Simulation summary

1. the gas-phase dissociative ionization e⁻ + InCl(AsH3) → InCl + AsH3⁺ + 2 e⁻: ωB97M-V//ωB97X-D3(BJ) (remark: not checked against measurements) thermodynamic threshold energy at 0 K 9.85 eV
2. gaseous VO(NH2)2⁺, singlet, cation of: diamidooxovanadium: ωB97X-D3(BJ) internuclear separation R(V–O) 1.523 Å, V(center)–N(ligand) distance 1.783 Å, N–V–N angle 117 degrees, N–V–O valence angle 110 degrees
3. bare TiN(100) slab, reaction Si(nPr)(OMe)3 → Si(nPr)(OMe)2* + OMe* (Si(nPr)(OMe)3 = trimethoxy(propyl)silane), lateral cell area: 1.16 nm²: r²SCAN+rVV10 (remark: this method missed its lab check on barriers; crowded by its periodic images) activation barrier relative to the adsorbed state 0.95 eV, ETS − E(separated reactants) -1.36 eV
4. a shorted capacitor of wurtzite Al0.67Sc0.33N (0001) between Al(111) electrodes, 16 cation planes thick, ordered alloy with zigzag chains of the rarer cation, fcc Al strained to fit the film, abrupt single-domain model: LDA on r²SCAN+rVV10 geometries (remark: the same calculation in HSE06 missed its lab check; an electrode reconstructed) n-type SBH (polarization away from the interface) 0.63 eV, electron Schottky barrier height with polarization pointing toward the interface 0.78 eV, hole SBH at the interface on the tail side of the polarization vector 2.15 eV, hole Schottky barrier height with polarization pointing toward the interface 1.99 eV
5. In-Ga-Zn oxide (amorphous, 2:1:2 metal atomic ratio), O atom (bonded to 1 In, 1 Ga and 1 Zn at 1.82 to 2.15 Å), defect-free quenched configuration #4: r²SCAN with semicore states (remark: such values missed their lab check; a learned potential made the glass) ¹⁷O quadrupole coupling constant (C_Q) 6.04 MHz
6. a free-standing (100) film of 4 cation layers cut from polar orthorhombic (Pca21) Hf0.5Zr0.5O2, polar axis c, Hf and Zr in alternate planes, bare: r²SCAN+rVV10 (remark: not checked against measurements; it may have no barrier to the lower form; only metastable) polar displacement at the film centre normalised to bulk, projected on the bulk polarisation direction 37 %, mid-film cation–anion polar displacement (in-plane magnitude) 0.129 Å, surface-normal component of the polar displacement at mid-thickness (cations vs. anions, toward the positive face) 0.005 Å
7. reaction Rh(EtCp)(chd)* + O* → Rh(cyclo[CH2CHCHCHCHCH])(EtCp)* + OH* on Rh(211), chd: 1,3-cyclohexadiene: RPBE//rev-vdW-DF2 (remark: the barrier may be too low, as DFT didn't follow the whole path; a much lower path may exist) activation barrier from reactants adsorbed at infinite separation 1.43 eV
8. clean p(2×2)-reconstructed Si(100) surface with asymmetric (buckled) dimers after uptake of 3.4 HF/nm², lateral cell area of 1.18 nm²: r²SCAN+rVV10 (remark: from a provisional projection) mean ICOHP of the intact Si–Si back bonds before modification, for surface Si bonded to 1 F of the added atoms -5.43 eV, ICOHP_avg,after of retained Si–Si back bonds for surface Si coordinated by 1 added F -5.48 eV
9. amorphous HfO2 with 6.7 OH per 100 Å² of surface, reaction SiH4 → SiH3* + H*, at a gas pressure of 10 Pa, in a 1.19 nm² simulation cell: transition-state theory on optB88-vdW//r²SCAN+rVV10 (remark: r2SCAN+rVV10 missed its lab check on sticking probabilities; a higher saddle may lie on the way; one patch of a glass that a learned potential made; other bonds change too; the product can fall back, so it assumes a further step that takes 1 s; the saddle covers only part of the step; with estimated vibrations) lg(r_net / s⁻¹) per site, competing pathways excluded, T = 150 °C -17.2, lg(r_net / s⁻¹) per site, competing pathways excluded, T = 250 °C -16.3, lg(r_net / s⁻¹) per site, competing pathways excluded, T = 350 °C -15.8, lg(r_net / s⁻¹) per site, competing pathways excluded, T = 450 °C -15.3
10. orthorhombic disilicon dinitride oxide (Si2N2O) (No. 36), pair made of a vacant oxygen site and a vacant oxygen site, charge -1, spin 1/2, about Cs symmetry, nucleus: O with 2 Si at 1.63 Å, 3.62 Å from the atom with the most spin: DD-PBE0 on HSE06 geometries a_iso(¹⁷O) -2.12 MHz, ¹⁷O axial hyperfine parameter b with A∥ = a + 2b -0.51 MHz, e²qQ/h for ¹⁷O -5.17 MHz, net unpaired spin inside the atomic Voronoi polyhedron 0.004 electrons
11. Sn at the Σ13 symmetric tilt grain boundary of bcc Mo with boundary plane (431) and tilt axis [-111], substitutional at a Mo site 2.3 Å from the GB plane, one solute per 1.01 nm²: r2SCAN (remark: this method missed its lab check) solute segregation energy, referenced to a substitutional site in bulk Mo (negative values favour segregation) -0.22 eV
12. product complex of the gas-phase ligand exchange Cu(Me-amd) + Si2H6 → CuH + CH3NC(CH3)N(CH3)SiH2SiH3, singlet; Me-amd: N,N'-dimethylacetamidinate: r²SCAN-D4//ωB97X-D3(BJ) (remark: not checked against measurements) H(298 K) − ΣH(free reactants, 298 K) -178.4 kJ/mol